First-principles data

crystal	symmetry	system	theory	a [Å]	c-axis length [Å]	crystal density [g/cm^3]	mean nearest-neighbour distance [Å]
TaNbCo4Al2	P4/mmm	-	DFT-PBEsol	4.165	5.887	9.164	2.549
Sc8ZrN6	R-3	1.5 GPa	DFT-r2SCAN	5.557	23.67	4.210	2.189